## trimanganese diphosphide [C2/m]
r²SCAN results
closest Mn–P contact distance: 2.27 Å

## Ni5Ag3 [Cmmm]
r²SCAN results
Ni–Ni nearest-neighbor distance: 2.56 Å
closest Ni–Ag contact distance: 2.57 Å

## CsTl2BiBr6 [R3]
r2SCAN+rVV10 results
closest Bi–Br contact distance: 2.87 Å
closest Tl–Br contact distance: 3.24 Å
closest Cs–Br contact distance: 3.48 Å

## K3USb2Se6 [C2/m]
r2SCAN+rVV10 results
closest Sb–Se contact distance: 2.91 Å
closest U–Se contact distance: 2.95 Å
closest K–Se contact distance: 3.26 Å

## AgCdScBr6 [P-31c]
r2SCAN+rVV10 results
closest Sc–Br contact distance: 2.65 Å
closest Cd–Br contact distance: 2.76 Å
closest Ag–Br contact distance: 2.86 Å

## Y7Ir2Te2 [Imm2]
r²SCAN results
closest Y–Ir contact distance: 2.86 Å
closest Y–Te contact distance: 3.13 Å

## PdSi3P2 [P1]
r²SCAN results
closest Si–P contact distance: 2.24 Å
Si–Si nearest-neighbor distance: 2.36 Å
closest Pd–Si contact distance: 2.37 Å

## CaLaAgFeO6 [Pc]
r2SCAN+U results
closest Fe–O contact distance: 1.79 Å
closest Ag–O contact distance: 2.00 Å
closest Ca–O contact distance: 2.31 Å
closest La–O contact distance: 2.44 Å